formula & space group & functional & remark & result \\
\hline
ZrPd6Si4 & P-6m2 & r2SCAN & metallic, and in good metals electrons carry most of the heat & bulk-to-shear modulus ratio 2.98; longitudinal speed of sound 5.61 km s⁻¹; shear wave velocity 2.70 km s⁻¹; Debye velocity 3.03 km s⁻¹; θ_D 367 K; minimum lattice thermal conductivity 1.0 W/mK \\
Zr2Ta3Ru & P63/mmc & r2SCAN & - & unscreened free-electron (Drude) plasma energy 3.10 eV; minimum Drude plasma frequency over polarization directions 2.66 eV; energy of the lowest plasmon mode 18.84 eV; −ε_1/ε_2 at 633 nm 0.25; opaque-surface solar absorptance α_sol 38 %; T_lum (film thickness 10 nm) 18 % \\
InAlTe2 & I-42d & r²SCAN+rVV10 & - & energy above the convex hull 93 meV atom⁻¹; cohesive energy per atom 3.21 eV per atom; mass density 5.01 g/cm^3; formation energy per atom including spin-orbit coupling -0.347 eV per atom \\
Y2CoPdGe4 & Amm2 & r2SCAN & - & Re ε_r at 633 nm wavelength 3.2; optical dielectric constant (imaginary part, 633 nm) 13 \\
RbCr4TiSe8 & C2/m & r2SCAN & - & total magnetic moment per atom 0.93 μB per atom \\
Zr3Fe2Ga4 & C2/m & r2SCAN & - & modulus of rigidity 65.2 GPa; Young's modulus E 166 GPa; Poisson ratio (ν) 0.27; mass density 7.21 g/cm^3; K 118 GPa; universal anisotropy index A^U 1.2 \\
MgRh2Bi & Fm-3m & r2SCAN & - & magnetisation μ_0M 0.15 T; P(E_F) 32 % \\
Hf2Cd & I4/mmm & r2SCAN & - & spectral reflectance R(λ) at 450 nm 51 %; spectral reflectance R(λ) at 550 nm 53 %; spectral reflectance R(λ) at 633 nm 57 %; spectral reflectance R(λ) at 650 nm 58 % \\
ScVZn4 & F-43m & r2SCAN & - & local magnetic moment on Sc 0.17 Bohr magnetons; local magnetic moment on V 2.61 Bohr magnetons \\
NaTl2Al3F12 & R-3m & r²SCAN+SOC & - & valence-band spin splitting 0.00 meV; k-linear spin-splitting coefficient of the valence band 0.00 eV Å; spin-splitting energy ΔE (CB) 0.00 meV; coefficient α of the linear-in-k spin splitting in the conduction band 0.00 eV Å \\
CaAgAsO4 & I-4 & r2SCAN & - & CBM effective mass 0.51 m0 \\
TiGeVO6 & P42nm & r²SCAN+U & - & volume per atom 9.9 Å^3/atom \\
V2Ru5P & Pbam & r2SCAN & - & elastic stiffness C44 165 GPa; elastic stiffness C55 183 GPa; elastic stiffness C66 125 GPa \\
YCo2Ga & R-3m & r2SCAN & - & first-neighbor distance r(Co–Ga) 2.40 Å; first-neighbor distance r(Y–Co) 2.67 Å \\
RbKPS4 & P21/m & r²SCAN+rVV10 & - & formation energy from the elements -0.88 eV per atom \\
Cs4AuF & Cmcm & r2SCAN & - & total magnetic moment per atom 0.10 μB per atom \\
TiV2Co & Immm & r2SCAN & - & size of the V NMR quadrupolar coupling C_Q 2.44 MHz; max. NQR freq. (V) 0.483 MHz; V_zz(Co) 3.52 ×10²¹ V/m²; electric field gradient asymmetry η at the cobalt nucleus 0.50; size of the Co NMR quadrupolar coupling C_Q 35.8 MHz; max. NQR freq. (Co) 7.47 MHz \\
TaWSe4 & P-6m2 & r²SCAN+rVV10 & - & Ta-site μ_spin magnitude (incl. SOC) 0.29 Bohr magnetons; total m_s (with SOC) 0.60 μB per formula unit \\
Y5Ru4Rh & P4/mmm & r2SCAN & - & bulk modulus B_0 119 GPa \\
NbIBrCl2 & Immm & r²SCAN+rVV10 shifted to the HSE06 gap & - & long-wavelength refractive index 2.41; optical permittivity ε_opt 5.82; real refractive index (589 nm) 2.70; long-wavelength birefringence 0.280; birefringence at a wavelength of 589 nm 0.414; direct absorption onset at α = 1 μm⁻¹ 2.00 eV \\
Ca2IrPtZn & Imm2 & r2SCAN & - & partial DOS of Ca 3d states at E_F per eV and Ca atom 0.16; partial DOS of Ir 5d states at E_F per eV and Ir atom 0.35; partial DOS of Pt 5d states at E_F per eV and Pt atom 0.14; partial DOS of Zn 3d states at E_F per eV and Zn atom 0.011 \\
La8CoAg2 & C2/m & r2SCAN & - & mean Bader effective charge Q_B of La 0.65 e; mean Bader effective charge Q_B of Co -1.78 e; mean Bader effective charge Q_B of Ag -1.72 e \\
ScHf4N5 & R-3m & r2SCAN & - & modulus of rigidity 168 GPa; Young's modulus E 416 GPa; Poisson ratio (ν) 0.24; mass density 11.9 g/cm^3; K 267 GPa; universal anisotropy index A^U 0.25 \\
SrLaRu2Si2 & P4mm & r2SCAN & - & interband imaginary permittivity ε″ at 3 eV 11; interband imaginary permittivity ε″ at 5 eV 7.0 \\